DFT results

formula	case	theory	remark	result
non-crystalline In–Ga–Zn oxide with [In]:[Ga]:[Zn] = 4:1:1	Ga atom (bonded to 4 O; 3.68 Å from the defect) at interstitial H (charge -1; as a hydroxyl; nearest metals Zn at 2.5 Å, In at 2.8 Å, In at 2.8 Å, Ga at 3.0 Å and Ga at 3.1 Å)	r2SCAN meta-GGA	not checked against measurements; a learned potential made the glass; it may ionize in a larger cell; metals trap two of the electrons, and in HSE06 such forms are almost never as stable as charge +1; without the cell's charged background, about 0.2 eV higher per unit of positive charge; with the core hole its sign may differ	Ga 1s binding energy shift in the initial-state approximation, relative to the Ga mean in the pristine film -0.15 eV; Ga 1s BE shift (initial state only, same atom, defective minus pristine) -0.22 eV
non-crystalline In–Ga–Zn oxide with [In]:[Ga]:[Zn] = 1:4:1	Ga atom (bonded to 4 O; 2.46 Å from the defect) at an O vacancy holding two H (charge 0; as two H on metals; the missing O was bonded to 1 In and 2 Ga; nearest metals Ga at 2.1 Å, Ga at 2.4 Å, In at 2.5 Å, Ga at 2.9 Å and Ga at 3.3 Å)	r2SCAN meta-GGA	not checked against measurements; a learned potential made the glass; with the core hole its sign may differ	Ga 1s binding energy shift in the initial-state approximation, relative to the Ga mean in the pristine film -0.20 eV; Ga 1s BE shift (initial state only, same atom, defective minus pristine) 0.11 eV
amorphous Ga-Zn oxide (Ga:Zn = 1:2)	Ga atom (bonded to 4 O; 3.89 Å from the defect) at interstitial H (charge -1; as H on metal; nearest metals Zn at 1.6 Å, Zn at 1.7 Å, Zn at 2.9 Å, Ga at 3.0 Å and Zn at 3.2 Å)	r2SCAN meta-GGA	not checked against measurements; a learned potential made the glass; usually not the lowest form at this charge; without the cell's charged background, about 0.2 eV higher per unit of positive charge; with the core hole its sign may differ	Ga 1s binding energy shift in the initial-state approximation, relative to the Ga mean in the pristine film -0.11 eV; Ga 1s BE shift (initial state only, same atom, defective minus pristine) 0.01 eV
amorphous Ga2O3	Ga atom (bonded to 4 O; to 5 O without the defect; 3.84 Å from the defect) at an O vacancy (charge +2; the missing O was bonded to 3 Ga; nearest metals Ga at 2.2 Å, Ga at 2.3 Å, Ga at 2.7 Å, Ga at 3.3 Å and Ga at 3.8 Å)	r2SCAN meta-GGA	not checked against measurements; a learned potential made the glass; without the cell's charged background, about 0.2 eV higher per unit of positive charge; with the core hole its sign may differ	Ga 1s binding energy shift in the initial-state approximation, relative to the Ga mean in the pristine film 0.27 eV; Ga 1s BE shift (initial state only, same atom, defective minus pristine) 0.43 eV
non-crystalline In–Ga–Zn oxide with [In]:[Ga]:[Zn] = 2:1:2	Ga atom (neighbours O at 1.84, 1.87 and 1.87 Å; H at 1.57 Å; nearest metal In at 3.01 Å; 1.57 Å from the defect) at an O vacancy holding one H (charge +1; as H on metal; the missing O was bonded to 2 Ga and 1 Zn; nearest metals Ga at 1.8 Å, Zn at 2.1 Å, Ga at 2.3 Å, Zn at 2.9 Å and In at 3.2 Å)	r2SCAN meta-GGA	not checked against measurements; a learned potential made the glass; without the cell's charged background, about 0.2 eV higher per unit of positive charge; with the core hole its sign may differ	Ga 1s binding energy shift in the initial-state approximation, relative to the Ga mean in the pristine film 0.29 eV; Ga 1s BE shift (initial state only, same atom, defective minus pristine) 0.11 eV
non-crystalline InGaZnO4	Ga atom (bonded to 4 O; 2.76 Å from the defect) at an O vacancy holding one H (charge -1; as H on metal; the missing O was bonded to 1 In, 2 Ga and 1 Zn; nearest metals Zn at 1.8 Å, Ga at 2.2 Å, Ga at 2.4 Å, In at 2.5 Å and Ga at 2.9 Å)	r2SCAN meta-GGA	not checked against measurements; a learned potential made the glass; it may ionize in a larger cell; metals trap two of the electrons, and in HSE06 such forms are almost never as stable as charge +1; includes a lasting rearrangement of the glass; without the cell's charged background, about 0.2 eV higher per unit of positive charge; with the core hole its sign may differ	Ga 1s binding energy shift in the initial-state approximation, relative to the Ga mean in the pristine film -0.05 eV; Ga 1s BE shift (initial state only, same atom, defective minus pristine) 0.00 eV
indium gallium oxide (amorphous, 1 In per 2 Ga)	Ga atom (neighbours O at 1.91, 1.92, 1.94, 1.95 and 1.99 Å; nearest metal Ga at 2.92 Å; 2.41 Å from the defect) at interstitial H (charge +1; as a hydroxyl; nearest metals Ga at 2.4 Å, Ga at 2.4 Å, Ga at 2.7 Å, Ga at 2.8 Å and Ga at 3.0 Å)	r2SCAN meta-GGA	not checked against measurements; a learned potential made the glass; includes a lasting rearrangement of the glass; without the cell's charged background, about 0.2 eV higher per unit of positive charge; with the core hole its sign may differ	Ga 1s binding energy shift in the initial-state approximation, relative to the Ga mean in the pristine film -0.19 eV; Ga 1s BE shift (initial state only, same atom, defective minus pristine) -0.32 eV
non-crystalline In–Ga–Zn oxide with [In]:[Ga]:[Zn] = 1:1:2	Ga atom (bonded to 4 O; 3.84 Å from the defect) at an O vacancy (charge +2; the missing O was bonded to 2 In and 2 Zn; nearest metals Zn at 1.7 Å, In at 2.6 Å, Ga at 3.0 Å, Zn at 3.1 Å and Zn at 3.2 Å)	r2SCAN meta-GGA	not checked against measurements; a learned potential made the glass; includes a lasting rearrangement of the glass; without the cell's charged background, about 0.2 eV higher per unit of positive charge; with the core hole its sign may differ	Ga 1s binding energy shift in the initial-state approximation, relative to the Ga mean in the pristine film 0.44 eV; Ga 1s BE shift (initial state only, same atom, defective minus pristine) 0.61 eV
non-crystalline In–Ga–Zn oxide with [In]:[Ga]:[Zn] = 1:3:2	Ga atom (with a share of the trapped electrons; neighbours O at 1.88, 1.90 and 1.94 Å; nearest metal Ga at 2.51 Å; 1.44 Å from the defect) at an O vacancy (charge 0; the missing O was bonded to 1 In and 3 Ga; nearest metals Ga at 1.4 Å, Ga at 1.5 Å, Ga at 2.4 Å, In at 2.4 Å and Ga at 3.2 Å)	r2SCAN meta-GGA	not checked against measurements; a learned potential made the glass; with the core hole its sign may differ	Ga 1s binding energy shift in the initial-state approximation, relative to the Ga mean in the pristine film 0.29 eV; Ga 1s BE shift (initial state only, same atom, defective minus pristine) 0.15 eV
indium gallium oxide (amorphous, 3 In per 1 Ga)	Ga atom (neighbours O at 1.88, 1.90, 1.93, 1.95 and 2.12 Å; nearest metal In at 3.05 Å), pristine, quenched model 1	r2SCAN meta-GGA	not checked against measurements; a learned potential made the glass	Ga 1s binding energy shift in the initial-state approximation, relative to the Ga mean in the pristine film -0.31 eV
non-crystalline In–Ga–Zn oxide with [In]:[Ga]:[Zn] = 2:1:1	Ga atom (bonded to 4 O; 3.37 Å from the defect) at an O vacancy (charge 0; the missing O was bonded to 2 Ga and 1 Zn; nearest metals Zn at 1.5 Å, Ga at 1.6 Å, Ga at 2.3 Å, Ga at 2.5 Å and Ga at 3.4 Å)	r2SCAN meta-GGA	not checked against measurements; a learned potential made the glass; with the core hole its sign may differ	Ga 1s binding energy shift in the initial-state approximation, relative to the Ga mean in the pristine film -0.12 eV; Ga 1s BE shift (initial state only, same atom, defective minus pristine) 0.01 eV
amorphous In-Ga-Zn oxide (In:Ga:Zn = 3:1:1)	Ga atom (bonded to 4 O; 3.45 Å from the defect) at interstitial H (charge +1; as a hydroxyl; nearest metals In at 2.4 Å, In at 2.5 Å, In at 2.6 Å, Ga at 3.1 Å and In at 3.1 Å)	r2SCAN meta-GGA	not checked against measurements; a learned potential made the glass; without the cell's charged background, about 0.2 eV higher per unit of positive charge; with the core hole its sign may differ	Ga 1s binding energy shift in the initial-state approximation, relative to the Ga mean in the pristine film -0.18 eV; Ga 1s BE shift (initial state only, same atom, defective minus pristine) 0.04 eV
non-crystalline In–Ga–Zn oxide with [In]:[Ga]:[Zn] = 5:1:6	Ga atom (bonded to 5 O; 3.81 Å from the defect) at interstitial H (charge -1; as a hydroxyl; nearest metals Zn at 2.4 Å, Zn at 2.5 Å, In at 2.7 Å, Zn at 2.9 Å and Zn at 3.3 Å)	r2SCAN meta-GGA	not checked against measurements; a learned potential made the glass; it may ionize in a larger cell; metals trap two of the electrons, and in HSE06 such forms are almost never as stable as charge +1; without the cell's charged background, about 0.2 eV higher per unit of positive charge; with the core hole its sign may differ	Ga 1s binding energy shift in the initial-state approximation, relative to the Ga mean in the pristine film -0.15 eV; Ga 1s BE shift (initial state only, same atom, defective minus pristine) -0.27 eV
gallium zinc oxide (amorphous, 5 Ga per 1 Zn)	Ga atom (bonded to 4 O; 2.62 Å from the defect) at interstitial H (charge -1; as a hydroxyl; nearest metals Ga at 2.4 Å, Ga at 2.6 Å, Ga at 2.6 Å, Ga at 2.8 Å and Zn at 2.8 Å)	r2SCAN meta-GGA	not checked against measurements; a learned potential made the glass; it may ionize in a larger cell; metals trap two of the electrons, and in HSE06 such forms are almost never as stable as charge +1; includes a lasting rearrangement of the glass; without the cell's charged background, about 0.2 eV higher per unit of positive charge; with the core hole its sign may differ	Ga 1s binding energy shift in the initial-state approximation, relative to the Ga mean in the pristine film -0.26 eV; Ga 1s BE shift (initial state only, same atom, defective minus pristine) -0.41 eV
non-crystalline In–Ga–Zn oxide with [In]:[Ga]:[Zn] = 1:1:4	Ga atom (bonded to 4 O; 3.86 Å from the defect) at interstitial H (charge -1; as H on metal; nearest metals Zn at 1.6 Å, Zn at 1.9 Å, Zn at 2.6 Å, Zn at 2.8 Å and Zn at 2.9 Å)	r2SCAN meta-GGA	not checked against measurements; a learned potential made the glass; usually not the lowest form at this charge; includes a lasting rearrangement of the glass; without the cell's charged background, about 0.2 eV higher per unit of positive charge; with the core hole its sign may differ	Ga 1s binding energy shift in the initial-state approximation, relative to the Ga mean in the pristine film 0.40 eV; Ga 1s BE shift (initial state only, same atom, defective minus pristine) 0.20 eV
indium gallium oxide (amorphous, 1 In per 5 Ga)	Ga atom (bonded to 4 O; 3.80 Å from the defect) at an O vacancy (charge +2; the missing O was bonded to 1 In and 2 Ga; nearest metals Ga at 2.0 Å, In at 2.4 Å, Ga at 2.5 Å, Ga at 3.4 Å and Ga at 3.7 Å)	r2SCAN meta-GGA	not checked against measurements; a learned potential made the glass; the structure isn't a minimum in HSE06; includes a lasting rearrangement of the glass; without the cell's charged background, about 0.2 eV higher per unit of positive charge; with the core hole its sign may differ	Ga 1s binding energy shift in the initial-state approximation, relative to the Ga mean in the pristine film 0.54 eV; Ga 1s BE shift (initial state only, same atom, defective minus pristine) 0.32 eV
non-crystalline In–Ga–Zn oxide with [In]:[Ga]:[Zn] = 4:2:3	Ga atom (bonded to 5 O; to 4 O without the defect; 3.06 Å from the defect) at an O vacancy holding two H (charge +2; as one H on metal and a hydroxyl; the missing O was bonded to 3 In and 1 Zn; nearest metals In at 2.0 Å, Zn at 2.1 Å, In at 2.3 Å, In at 2.7 Å and Ga at 3.1 Å)	r2SCAN meta-GGA	not checked against measurements; a learned potential made the glass; without the cell's charged background, about 0.2 eV higher per unit of positive charge; with the core hole its sign may differ	Ga 1s binding energy shift in the initial-state approximation, relative to the Ga mean in the pristine film 0.06 eV; Ga 1s BE shift (initial state only, same atom, defective minus pristine) 0.06 eV
non-crystalline In–Ga–Zn oxide with [In]:[Ga]:[Zn] = 3:1:2	Ga atom (bonded to 5 O; 3.19 Å from the defect) at interstitial H (charge -1; as H on metal; nearest metals In at 1.7 Å, Ga at 1.9 Å, Zn at 2.9 Å, Ga at 3.0 Å and Ga at 3.2 Å)	r2SCAN meta-GGA	not checked against measurements; a learned potential made the glass; usually not the lowest form at this charge; without the cell's charged background, about 0.2 eV higher per unit of positive charge; with the core hole its sign may differ	Ga 1s binding energy shift in the initial-state approximation, relative to the Ga mean in the pristine film 0.22 eV; Ga 1s BE shift (initial state only, same atom, defective minus pristine) -0.14 eV
indium gallium oxide (amorphous, 1 In per 1 Ga)	Ga atom (bonded to 5 O; 3.83 Å from the defect) at an O vacancy (charge +2; the missing O was bonded to 3 In and 1 Ga; nearest metals In at 2.2 Å, Ga at 2.3 Å, In at 2.5 Å, In at 2.6 Å and Ga at 3.8 Å)	r2SCAN meta-GGA	not checked against measurements; a learned potential made the glass; without the cell's charged background, about 0.2 eV higher per unit of positive charge; with the core hole its sign may differ	Ga 1s binding energy shift in the initial-state approximation, relative to the Ga mean in the pristine film 0.19 eV; Ga 1s BE shift (initial state only, same atom, defective minus pristine) 0.18 eV
gallium zinc oxide (amorphous, 1 Ga per 1 Zn)	Ga atom (bonded to 4 O; 3.84 Å from the defect) at an O vacancy holding one H (charge +1; as H on metal; the missing O was bonded to 3 Ga; nearest metals Ga at 1.7 Å, Ga at 2.0 Å, Ga at 2.7 Å, Zn at 3.2 Å and Zn at 3.2 Å)	r2SCAN meta-GGA	not checked against measurements; a learned potential made the glass; without the cell's charged background, about 0.2 eV higher per unit of positive charge; with the core hole its sign may differ	Ga 1s binding energy shift in the initial-state approximation, relative to the Ga mean in the pristine film -0.37 eV; Ga 1s BE shift (initial state only, same atom, defective minus pristine) -0.06 eV
amorphous In-Ga-Zn oxide (In:Ga:Zn = 2:3:1)	Ga atom (bonded to 5 O; 3.41 Å from the defect) at interstitial H (charge +1; as a hydroxyl; nearest metals Ga at 2.4 Å, Ga at 2.7 Å, In at 2.7 Å, Zn at 2.8 Å and Ga at 2.9 Å)	r2SCAN meta-GGA	not checked against measurements; a learned potential made the glass; without the cell's charged background, about 0.2 eV higher per unit of positive charge; with the core hole its sign may differ	Ga 1s binding energy shift in the initial-state approximation, relative to the Ga mean in the pristine film -0.20 eV; Ga 1s BE shift (initial state only, same atom, defective minus pristine) 0.12 eV
non-crystalline In–Ga–Zn oxide with [In]:[Ga]:[Zn] = 1:2:1	Ga atom (neighbours O at 1.79, 1.85, 1.87 and 1.94 Å; nearest metal Zn at 3.06 Å), pristine, quenched model 4	r2SCAN meta-GGA	not checked against measurements; a learned potential made the glass	Ga 1s binding energy shift in the initial-state approximation, relative to the Ga mean in the pristine film -0.02 eV
gallium zinc oxide (amorphous, 2 Ga per 1 Zn)	Ga atom (neighbours O at 1.85, 1.87 and 1.92 Å; H at 1.58 Å; nearest metal Zn at 2.81 Å; 1.58 Å from the defect) at an O vacancy holding one H (charge +1; as H on metal; the missing O was bonded to 2 Ga and 1 Zn; nearest metals Ga at 1.8 Å, Zn at 2.2 Å, Ga at 2.8 Å, Ga at 3.1 Å and Ga at 3.3 Å)	r2SCAN meta-GGA	not checked against measurements; a learned potential made the glass; without the cell's charged background, about 0.2 eV higher per unit of positive charge; with the core hole its sign may differ	Ga 1s binding energy shift in the initial-state approximation, relative to the Ga mean in the pristine film 0.06 eV; Ga 1s BE shift (initial state only, same atom, defective minus pristine) -0.07 eV
amorphous In-Ga-Zn oxide (In:Ga:Zn = 2:2:1)	Ga atom (bonded to 4 O; 3.89 Å from the defect) at interstitial H (charge -1; as a hydroxyl; nearest metals Zn at 2.4 Å, Zn at 2.5 Å, In at 2.8 Å, In at 2.9 Å and In at 2.9 Å)	r2SCAN meta-GGA	not checked against measurements; a learned potential made the glass; metals trap two of the electrons, and in HSE06 such forms are almost never as stable as charge +1; includes a lasting rearrangement of the glass; without the cell's charged background, about 0.2 eV higher per unit of positive charge; with the core hole its sign may differ	Ga 1s binding energy shift in the initial-state approximation, relative to the Ga mean in the pristine film 0.14 eV; Ga 1s BE shift (initial state only, same atom, defective minus pristine) -0.17 eV